Within MS-PBEl, Y₄La (R3̄m) is found to have an E_form of 0.03 eV/atom.
Within OFR2, Pb3SnHgTe5 (R3m) is found to have an E_form of -0.33 eV/atom.
Hf₂C₃ (Cmcm) was studied in PBEsol, where its E_form equals -0.14 eV/atom.
Cu₃Ni₂Pt (Amm2) was studied in PBEsol, where its E_form equals -0.03 eV/atom.
Within PET-OMat-S (machine-learned potential), AgHg2AlSe4 (I-42m) is found to have an E_form of -0.41 eV/atom.
AlTiS₃ (Pnma) was studied in SevenNet-0 (machine-learned potential), where its E_form equals -1.06 eV/atom.
Within PBEsol, Ag2Li2TiS4 (Aem2) is found to have an E_form of -0.91 eV/atom.
SnZnCl₆ (P3) was studied in PET-MAD-S 1.6+D3(BJ) (machine-learned potential), where its E_form equals -1.19 eV/atom.
Pd3Sb (Pm-3m) was studied in revTPSS, where its E_form equals -0.43 eV/atom.
CeIrAl4Si2 (P4/mmm) was studied in PBEsol, where its E_form equals -0.63 eV/atom.
Ni₂Mn (Cmcm) was studied in PBEsol (remark: not the ground state), where its E_form equals 0.02 eV/atom.
AgLiNi₄Zr₄ (P4/mbm) was studied in PBEsol, where its E_form equals -0.33 eV/atom.